formula  symmetry  theory  result
Zn₂Hg₂Se₃Te  R3m, rhombohedral  DFT-PBEsol  Hill shear modulus 18.54 GPa; Hill Young's modulus EH 49.84 GPa; second-order elastic constant C11 81.05 GPa; second-order elastic constant C12 39.41 GPa; second-order elastic constant C13 36.55 GPa; second-order elastic constant C33 93.07 GPa
ordered Pd₂Si₀.₇₅Ge₀.₂₅  I4mm, tetragonal  PET-OMat-S (machine-learned potential)  Hill shear modulus 37.48 GPa; Hill Young's modulus EH 104.1 GPa; highest zone-center phonon frequency of the computed cell 395.1 cm⁻¹; ΔH_mix relative to Pd₂Si (P4/nmm) and Pd₂Ge (P4/nmm) 2.774 meV atom⁻¹; Poisson's ratio from the Hill-averaged bulk and shear moduli 0.389; speed of sound (longitudinal, polycrystalline) 4.735 km s⁻¹
GaAlRbCsS₄  C2, monoclinic  PET-OMAD-S (machine-learned potential)  Hill shear modulus 7.71 GPa; Hill Young's modulus EH 19.82 GPa; highest zone-center phonon frequency of the computed cell 465.9 cm⁻¹; ΔH_mix relative to CsRbAl₂S₄ (C2) and CsRbGa₂S₄ (C2) -0.586 meV atom⁻¹; Poisson's ratio from the Hill-averaged bulk and shear moduli 0.285; speed of sound (longitudinal, polycrystalline) 2.847 km s⁻¹
KAlSe2  R-3m  PET-OMat-S (machine-learned potential)  Hill shear modulus 24.41 GPa; Hill Young's modulus EH 61.50 GPa; second-order elastic constant C11 78.92 GPa; second-order elastic constant C12 31.47 GPa; second-order elastic constant C13 20.64 GPa; second-order elastic constant C33 80.92 GPa
LiCuTe  F-43m  PET-OMat-S (machine-learned potential)  Hill shear modulus 19.22 GPa; Hill Young's modulus EH 50.70 GPa; second-order elastic constant C11 63.41 GPa; second-order elastic constant C12 38.34 GPa; second-order elastic constant C44 25.60 GPa; Poisson's ratio from the Hill-averaged bulk and shear moduli 0.319
InNaCs₂Br₄  P2/m, monoclinic  SevenNet-l3i5 (machine-learned potential)  Hill shear modulus 6.02 GPa; Hill Young's modulus EH 15.60 GPa; Poisson's ratio from the Hill-averaged bulk and shear moduli 0.296; speed of sound (longitudinal, polycrystalline) 2.397 km s⁻¹; speed of sound (shear waves, polycrystal) 1.289 km s⁻¹; Debye characteristic temperature from elastic data 123.8 K
ScCdAsSe  R3m, rhombohedral  PET-OMat-S (machine-learned potential)  Hill shear modulus 9.19 GPa; Hill Young's modulus EH 25.99 GPa; second-order elastic constant C11 62.86 GPa; second-order elastic constant C12 43.25 GPa; second-order elastic constant C13 42.27 GPa; second-order elastic constant C33 71.77 GPa
Zn₆S₃Se₂Te  R3m, rhombohedral  PET-OMat-S (machine-learned potential)  Hill shear modulus 28.20 GPa; Hill Young's modulus EH 72.77 GPa; second-order elastic constant C11 97.78 GPa; second-order elastic constant C12 40.24 GPa; second-order elastic constant C13 32.65 GPa; second-order elastic constant C33 113.8 GPa
Sn₂Ge₂STe₃  R3m, rhombohedral  DFT-PBEsol  Hill shear modulus 27.18 GPa; Hill Young's modulus EH 67.34 GPa; second-order elastic constant C11 91.81 GPa; second-order elastic constant C12 23.71 GPa; second-order elastic constant C13 28.46 GPa
ordered HgS₀.₆Te₀.₄  I4̄m2, tetragonal  Stillinger-Weber (force field)  Hill shear modulus 16.86 GPa; Hill Young's modulus EH 45.78 GPa; second-order elastic constant C11 70.99 GPa; second-order elastic constant C12 39.08 GPa; second-order elastic constant C13 47.38 GPa; second-order elastic constant C33 74.47 GPa
Au₄CuMg₂  I4/mmm, tetragonal  DFT-PBEsol  Hill shear modulus 35.55 GPa; Hill Young's modulus EH 96.50 GPa; second-order elastic constant C11 176.2 GPa; second-order elastic constant C12 91.31 GPa; second-order elastic constant C13 91.75 GPa; second-order elastic constant C33 126.5 GPa
LuCu2  Fd-3m  SevenNet-l3i5 (machine-learned potential)  Hill shear modulus 28.04 GPa; Hill Young's modulus EH 76.25 GPa; second-order elastic constant C11 123.2 GPa; second-order elastic constant C12 74.31 GPa; second-order elastic constant C44 30.71 GPa; Poisson's ratio from the Hill-averaged bulk and shear moduli 0.360
VZnAgS₄  I4̄, tetragonal  PET-OMAD-S (machine-learned potential)  Hill shear modulus 12.29 GPa; Hill Young's modulus EH 32.46 GPa; second-order elastic constant C11 40.22 GPa; second-order elastic constant C12 18.01 GPa; second-order elastic constant C13 27.07 GPa; second-order elastic constant C33 57.85 GPa
MgCaGe  F4̄3m, cubic  PET-OMat-S (machine-learned potential)  Hill shear modulus 24.88 GPa; Hill Young's modulus EH 60.65 GPa; second-order elastic constant C11 83.42 GPa; second-order elastic constant C12 12.28 GPa; second-order elastic constant C44 19.51 GPa; Poisson's ratio from the Hill-averaged bulk and shear moduli 0.219
NiGeO3  R-3  rigid-ion Morse (force field)  Hill shear modulus 97.31 GPa; Hill Young's modulus EH 251.2 GPa; second-order elastic constant C11 394.7 GPa; second-order elastic constant C12 153.1 GPa; second-order elastic constant C13 98.46 GPa; second-order elastic constant C33 328.0 GPa
CaAg2P  Cm  PET-OMat-S (machine-learned potential)  Hill shear modulus 13.67 GPa; Hill Young's modulus EH 37.73 GPa; Poisson's ratio from the Hill-averaged bulk and shear moduli 0.380; speed of sound (longitudinal, polycrystalline) 3.681 km s⁻¹; speed of sound (shear waves, polycrystal) 1.618 km s⁻¹; Debye characteristic temperature from elastic data 191.8 K